Simulation summary

When the point defect F_i^{0} in monoclinic HfSn3S6Se2 (C2/m) (supercell size: 24 atoms) is calculated with r²SCAN, the largest shift of a host atom is 1.740 Å. We ran PBEsol on a neutral N interstitial in Co3Ga2Al (P4/mmm) (24-atom cell) and found that its largest shift of a host atom is 0.289 Å. When a neutral O interstitial in RbSnBi (P63mc) (24-atom cell) is calculated with r²SCAN, the largest shift of a host atom is 0.363 Å. We ran r²SCAN on the point defect C_i^{0} in tetragonal YAuGa6 (P4/mmm) (supercell size: 32 atoms) and found that its largest shift of a host atom is 0.112 Å. We ran r²SCAN on the point defect In_i^{0} in trigonal La3Rh2In3 (P31m) (supercell size: 24 atoms) and found that its largest shift of a host atom is 0.402 Å. When the point defect Te_i^{0} in monoclinic CdZn3S3Te (Cm) (supercell size: 32 atoms) is calculated with r²SCAN, the largest shift of a host atom is 1.599 Å. When a neutral Li interstitial in Zr3Ge3N8 (Imm2) (28-atom cell) is calculated with r²SCAN, the largest shift of a host atom is 0.261 Å. We ran r2SCAN+D3(BJ) on the point defect O_i^{0} in monoclinic Hf2Se3Te (P2/m) (supercell size: 24 atoms) and found that its largest shift of a host atom is 0.895 Å. When the point defect N_i^{0} in rhombohedral Ni4Ga3Ge (R3) (supercell size: 32 atoms) is calculated with r²SCAN, the largest shift of a host atom is 0.350 Å. When the point defect Pd_i^{0} in tetragonal PbPdF4 (I4/mcm) (supercell size: 24 atoms) is calculated with HSE06, the largest shift of a host atom is 0.199 Å. When the point defect v_Sr^{0} (10-fold site) in monoclinic Sr3Cr2O8 (C2) (supercell size: 26 atoms) is calculated with r²SCAN, the largest shift of a host atom is 0.287 Å. When a neutral Si interstitial in Ti10Si7 (P-31m) (34-atom cell) is calculated with r²SCAN, the largest shift of a host atom is 0.077 Å. We ran r²SCAN on the point defect H_i^{0} in rhombohedral Pt6Zn8Al (R-3) (supercell size: 30 atoms) and found that its largest shift of a host atom is 0.234 Å. When the point defect N_i^{0} in monoclinic Nb2MoCrN4 (C2/m) (supercell size: 32 atoms) is calculated with r²SCAN, the largest shift of a host atom is 0.458 Å. When the point defect H_i^{0} in rhombohedral MgCu5 (R32) (supercell size: 24 atoms) is calculated with r²SCAN, the largest shift of a host atom is 0.108 Å. When the point defect Al_i^{0} in rhombohedral In4Al3P7 (R3m) (supercell size: 42 atoms) is calculated with r²SCAN, the largest shift of a host atom is 0.209 Å.